## ZrTaFe2Ir2Ga2 (space group No. 115)
PBEsol+DMFT results
largest lasting moment of a d shell in the paramagnet: 0.689 μB
largest instantaneous moment of a d shell: 1.794 μB
mass enhancement of the quasiparticles: 2.102

## CaPd4O8 (space group No. 166)
PBEsol+DMFT results
largest lasting moment of a d shell in the paramagnet: 1.582 μB
largest instantaneous moment of a d shell: 1.689 μB

## Sc4PtNi2Al (space group No. 166)
PBEsol+DMFT results
largest lasting moment of a d shell in the paramagnet: 0.110 μB
largest instantaneous moment of a d shell: 1.021 μB
mass enhancement of the quasiparticles: 1.153

## CrBr2 (space group Cmc21)
PBEsol+DMFT results
remark: not the ground state
largest lasting moment of a d shell in the paramagnet: 4.001 μB
largest instantaneous moment of a d shell: 4.059 μB

## MoW2Se3Te3 (space group No. 156), under 4 GPa pressure
PBEsol+DMFT results
largest lasting moment of a d shell in the paramagnet: 0.109 μB
largest instantaneous moment of a d shell: 1.798 μB
mass enhancement of the quasiparticles: 1.040

## FeCoPt2Ni4 (space group No. 115)
PBEsol+DMFT results
largest lasting moment of a d shell in the paramagnet: 2.641 μB
largest instantaneous moment of a d shell: 2.845 μB

## VMnIrRh (space group Pmmm), +4.5% biaxial strain in the (001) plane
PBEsol+DMFT results
largest lasting moment of a d shell in the paramagnet: 2.049 μB
largest instantaneous moment of a d shell: 2.788 μB

## TiMnCoGa (space group No. 216), (001) biaxial strain, ε = -0.8%
PBEsol+DMFT results
largest lasting moment of a d shell in the paramagnet: 1.188 μB
largest instantaneous moment of a d shell: 2.135 μB
mass enhancement of the quasiparticles: 1.911

## Mn2S3 (space group R-3c), -1% biaxial strain in the (0001) plane
PBEsol+DMFT results
largest lasting moment of a d shell in the paramagnet: 2.084 μB
largest instantaneous moment of a d shell: 2.659 μB

## Hf6RhGa2 (space group No. 189)
PBEsol+DMFT results
largest lasting moment of a d shell in the paramagnet: 0.048 μB
largest instantaneous moment of a d shell: 1.243 μB
mass enhancement of the quasiparticles: 1.004

## wolframite-type NiWO4, under 8 GPa pressure
PBEsol+DMFT results
largest lasting moment of a d shell in the paramagnet: 1.809 μB
largest instantaneous moment of a d shell: 1.867 μB

## MnFeZrGe2 (space group No. 119), under 1.5 GPa pressure
PBEsol+DMFT results
largest lasting moment of a d shell in the paramagnet: 2.564 μB
largest instantaneous moment of a d shell: 2.944 μB

## MgMnIr2 (space group R-3m)
PBEsol+DMFT results
largest lasting moment of a d shell in the paramagnet: 3.310 μB
largest instantaneous moment of a d shell: 3.531 μB

## RuPd3 (space group No. 221)
PBEsol+DMFT results
largest lasting moment of a d shell in the paramagnet: 0.953 μB
largest instantaneous moment of a d shell: 1.846 μB
mass enhancement of the quasiparticles: 1.656

## NaTiS2 (space group P-3m1), at 15 GPa
PBEsol+DMFT results
largest lasting moment of a d shell in the paramagnet: 0.248 μB
largest instantaneous moment of a d shell: 1.540 μB
mass enhancement of the quasiparticles: 1.277

## Fe6Pt5Ni (space group Immm), -1% biaxial strain in the (100) plane
PBEsol+DMFT results
largest lasting moment of a d shell in the paramagnet: 2.478 μB
largest instantaneous moment of a d shell: 2.746 μB

## ScNi4In (space group No. 216)
PBEsol+DMFT results
largest lasting moment of a d shell in the paramagnet: 0.088 μB
largest instantaneous moment of a d shell: 1.009 μB
mass enhancement of the quasiparticles: 1.460

## NbCo2 (space group No. 194)
PBEsol+DMFT results
largest lasting moment of a d shell in the paramagnet: 0.329 μB
largest instantaneous moment of a d shell: 1.754 μB
mass enhancement of the quasiparticles: 1.417

## NbV3CN3 (space group No. 156)
PBEsol+DMFT results
largest lasting moment of a d shell in the paramagnet: 0.805 μB
largest instantaneous moment of a d shell: 1.874 μB
mass enhancement of the quasiparticles: 1.758

## CoB (space group No. 62)
PBEsol+DMFT results
largest lasting moment of a d shell in the paramagnet: 0.073 μB
largest instantaneous moment of a d shell: 1.405 μB
mass enhancement of the quasiparticles: 1.287

## MnFe5Ni2 (space group No. 139)
PBEsol+DMFT results
largest lasting moment of a d shell in the paramagnet: 2.237 μB
largest instantaneous moment of a d shell: 2.865 μB

## Ca2V2N3 (space group No. 12)
PBEsol+DMFT results
largest lasting moment of a d shell in the paramagnet: 0.163 μB
largest instantaneous moment of a d shell: 1.735 μB
mass enhancement of the quasiparticles: 1.232

## Co3NiCu2 (space group No. 38)
PBEsol+DMFT results
largest lasting moment of a d shell in the paramagnet: 1.177 μB
largest instantaneous moment of a d shell: 1.694 μB
mass enhancement of the quasiparticles: 3.114

## Ir5CoAl4 (space group No. 123), under 10 GPa pressure
PBEsol+DMFT results
largest lasting moment of a d shell in the paramagnet: 1.727 μB
largest instantaneous moment of a d shell: 1.961 μB